DFT results

formula; space group; functional; result
Na₂CaCdSb₂; Pmc2₁; DFT (r2SCAN); "density ρ 4.44 g/cc; energy relative to the most stable decomposition products 64 meV atom⁻¹; cohesive energy 2.42 eV/atom"
ordered Sr₀.₅Ca₀.₅Tl₂In; I4/mmm; DFT (r2SCAN); "density ρ 8.57 g/cc; energy relative to the most stable decomposition products 74 meV atom⁻¹; cohesive energy 2.44 eV/atom; Fermi-level density of states 0.52 per eV per atom"